Computed values

S substituting for C, plus added H, near the SiO2/4H-SiC(11-20) interface (depth 2.2 Å in 4H-SiC, interface 1) was studied in HSE06 (remark: one site in one model; one charge is only metastable; this method missed its lab check), where its ε(+1/0) − E_VBM, 4H-SiC equals 3.14 eV.